At the optB88-vdW level, TaIr3 (P63/mmc) shows an E_f of -0.68 eV atom⁻¹.